SnCu3O4 [Pc] by BEEF-vdW -> electronic density of states near the Fermi level (within about 0.4 eV) 0.490 states/eV per atom, near-E_F spin polarization -34.14 %, maximum atom-resolved spin moment 0.331 Bohr magnetons
Ag9Al5Cd [R3] by HSE06 hybrid DFT -> electronic density of states near the Fermi level (within about 0.4 eV) 0.258 states/eV per atom
NbSn₃S₂Se₆ [P2/m, monoclinic], -1.5% axial strain in the [001] direction by TM -> electronic density of states near the Fermi level (within about 0.4 eV) 0.257 states/eV per atom
Ta6CrMo5 [Immm], +3% biaxial strain in the (010) plane by WC -> electronic density of states near the Fermi level (within about 0.4 eV) 0.839 states/eV per atom
Fe₁₂Co₃Ni [Pm3̄m, cubic] by revTPSS -> electronic density of states near the Fermi level (within about 0.4 eV) 0.646 states/eV per atom, near-E_F spin polarization -18.74 %, maximum atom-resolved spin moment 2.662 Bohr magnetons
TaW3Se8 [P-6m2], -1.6% biaxial strain in the (0001) plane by r2SCAN+rVV10 -> electronic density of states near the Fermi level (within about 0.4 eV) 0.216 states/eV per atom
MnGa2SbO8 [Cmmm], at 10 GPa by GGA-PBEsol -> electronic density of states near the Fermi level (within about 0.4 eV) 0.227 states/eV per atom, near-E_F spin polarization 77.97 %, maximum atom-resolved spin moment 1.885 Bohr magnetons
Ca₃Cu₂O₄Cl₂ [I4/mmm, tetragonal], +2% isotropic strain within the (100) plane by DFT-LDA -> electronic density of states near the Fermi level (within about 0.4 eV) 0.150 states/eV per atom
BaPbTiNbO₆ [I4/mmm, tetragonal], under an applied pressure of 4.5 GPa by AM05 -> electronic density of states near the Fermi level (within about 0.4 eV) 0.224 states/eV per atom
Mn₃Co₄Al [Cmmm, orthorhombic], Cmmm configuration, 33% heteroatomic pairs by GGA-PBEsol -> electronic density of states near the Fermi level (within about 0.4 eV) 0.691 states/eV per atom, near-E_F spin polarization 73.03 %, maximum atom-resolved spin moment 2.690 Bohr magnetons, relative energy E_rel (reference: I4/mmm ordering) 12.59 meV/atom
Ni₃AuSn₂ [P6₃/mmc, hexagonal], +0.75% isotropic strain within the (0001) plane by r2SCAN meta-GGA -> electronic density of states near the Fermi level (within about 0.4 eV) 0.519 states/eV per atom, strain-induced change in total energy 1.502 meV/atom, mean biaxial stress (tension positive) 2.042 GPa
SrLaPd2As2 [Imm2] by HSE06 hybrid DFT -> electronic density of states near the Fermi level (within about 0.4 eV) 0.234 states/eV per atom
C₁₀H₄Bi₂S₂ [P2₁/c, monoclinic], +1% isotropic strain within the (001) plane by r2SCAN+D3(BJ) -> electronic density of states near the Fermi level (within about 0.4 eV) 0.091 states/eV per atom, strain-induced change in total energy 0.525 meV/atom, mean biaxial stress (tension positive) 0.644 GPa
B₅Al₃PSb₇ [Pmm2, orthorhombic], -2.4% axial strain in the [100] direction by HSE06 hybrid DFT -> electronic density of states near the Fermi level (within about 0.4 eV) 0.048 states/eV per atom
orthorhombic La₂CuO₄, +1% isotropic strain within the (001) plane by WC -> electronic density of states near the Fermi level (within about 0.4 eV) 0.162 states/eV per atom
LaCoGe [P4/nmm, tetragonal], treated as non-magnetic by r2SCAN meta-GGA -> electronic density of states near the Fermi level (within about 0.4 eV) 0.806 states/eV per atom, energy relative to the ferromagnetically initialized state 131.9 meV per Co atom
CoPt4Cu3 [I4/mmm] by r2SCAN meta-GGA -> electronic density of states near the Fermi level (within about 0.4 eV) 0.677 states/eV per atom, Voigt–Reuss–Hill shear modulus 72.72 GPa, aggregate Young's modulus Y (VRH) 196.2 GPa, maximum atom-resolved spin moment 2.369 Bohr magnetons, ν (Hill average) 0.349, polycrystalline longitudinal sound velocity 4.448 km/s
Pd₇Co [I4/mmm, tetragonal] by DFT-LDA (remark: not the ground state) -> electronic density of states near the Fermi level (within about 0.4 eV) 1.609 states/eV per atom, maximum atom-resolved spin moment 2.074 Bohr magnetons
Mn2Co3In [P-3m1] by r2SCAN meta-GGA -> electronic density of states near the Fermi level (within about 0.4 eV) 0.878 states/eV per atom, near-E_F spin polarization 3.41 %, maximum atom-resolved spin moment 3.161 Bohr magnetons
IrTl2BiO8 [Cmmm] by r2SCAN meta-GGA -> electronic density of states near the Fermi level (within about 0.4 eV) 0.138 states/eV per atom, near-E_F spin polarization 31.89 %, maximum atom-resolved spin moment 1.097 Bohr magnetons
In4SnSe8 [R3m], +1.5% uniaxial strain along [1-100] by GGA-PBEsol -> electronic density of states near the Fermi level (within about 0.4 eV) 0.377 states/eV per atom, strain-induced change in total energy 0.560 meV/atom, stress along the uniaxial loading direction (positive for tension) 0.454 GPa
La2YNi9 [R-3m], +2.25% shear strain between [0001] and [1-100] by r2SCAN meta-GGA -> electronic density of states near the Fermi level (within about 0.4 eV) 0.926 states/eV per atom, strain-induced change in total energy 1.029 meV/atom, tangential stress 0.995 GPa
Ti₃Ni₄Ge₄ [Immm, orthorhombic], -0.5% isotropic strain within the (001) plane by GGA-PBEsol -> electronic density of states near the Fermi level (within about 0.4 eV) 0.599 states/eV per atom, strain-induced change in total energy 1.002 meV/atom, mean biaxial stress (tension positive) -1.701 GPa
HfTi₂VO₈ [C222, orthorhombic] by GGA-PBEsol -> electronic density of states near the Fermi level (within about 0.4 eV) 0.328 states/eV per atom, near-E_F spin polarization 86.70 %, maximum atom-resolved spin moment 0.882 Bohr magnetons